Computed values

Al₄Mg₈Ba (I4/mmm, No. 139), calcium-for-magnesium substitution (10-fold site), 1 out of 32 by HSE06 -> substitution energy 0.36 eV